Computed values

Formula & Space group & System & Functional & Result \\
\hline
monoclinic SiAs & C2/m & at 3 GPa & PET-OMat-S+D3(BJ) (machine-learned potential) & V/N 20.1 A^3/atom \\
tetragonal Cu3 Ga1 & I4/mmm & - & r2SCAN+rVV10 & ΔHf -0.11 eV/atom \\
tetragonal Co1 Mo1 Nb2 & P4/mmm & ε_[001] = +2.4%, uniaxial & GGA-PBEsol & V/N 15.3 A^3/atom \\
rhombohedral Co4 Zn1 Zr3 & R-3m & - & r²SCAN & lowest zone-center optical phonon frequency (negative if imaginary) 109.6 1/cm \\